Computed values

| compound | symmetry | case | method | result | experimental value |
|---|---|---|---|---|---|
| Ni₂CuAl intermetallic | I4/mmm, #139 | biaxial ε_∥ = +1%, (001) plane | DFT-PBEsol | lowest ω_opt(Γ) (< 0 if imaginary) 194.8 cm⁻¹ | - |
| In₆P₅As | Pmm2, #25 | - | DFT-HSE06 | calculated VBM–CBM gap 1.2 eV | - |
| RbBrCl2 | P63/mmc | - | DFT-r2SCAN | heat of formation -1.2 eV/atom | RbBrCl2 (phase not stated): formation enthalpy -116.2 kcal/mol (298 K) |
| Ni₂Al intermetallic | Fd3̄m, #227 | - | SevenNet-0 (machine-learned potential) | heat of formation -0.3 eV/atom | - |
| ordered Ge₀.₅Si₀.₅O₂ | P222₁, #17 | - | DFT-HSE06 | heat of formation -2.4 eV/atom | - |
| TiMoRu3Ni3 | P4mm | - | DFT (LDA) | DOS near E_F (about ±0.2 eV) 0.766 states/eV per atom | - |
| CsAcTe2 | P63/mmc | - | MVS | calculated minimum vertical band gap 2.961 eV | - |
| zirconium iridium germanide (ZrIrGe) | P6̄m2, #187 | - | rSCAN | heat of formation -0.9 eV/atom | - |